Calculated properties

Sr₄CoNbO₈ (Cmmm) (absolute temperature 600 K) was studied in r2SCAN+U, where its median free path of the heat carriers equals 23 nm, its median v_g of heat-carrying phonons equals 3.4 km s⁻¹ and its median phonon scattering time for heat-carrying modes equals 5.0 ps.

Within DFT-r2SCAN, HfZr₂Pd₄Sb₄ (I4̄2m) (absolute temperature 300 K) is found to have a median free path of the heat carriers of 93 nm, a median v_g of heat-carrying phonons of 2.2 km s⁻¹ and a median phonon scattering time for heat-carrying modes of 33 ps.

BaGeSiS₄ (P2₁/m) (absolute temperature 300 K) was studied in r2SCAN+rVV10, where its median free path of the heat carriers equals 33 nm, its median v_g of heat-carrying phonons equals 2.2 km s⁻¹ and its median phonon scattering time for heat-carrying modes equals 12 ps.

Sr₄HfZr₃O₁₂ (P1̄) (absolute temperature 600 K) was studied in DFT-r2SCAN, where its median free path of the heat carriers equals 12 nm, its median v_g of heat-carrying phonons equals 3.1 km s⁻¹ and its median phonon scattering time for heat-carrying modes equals 3.4 ps.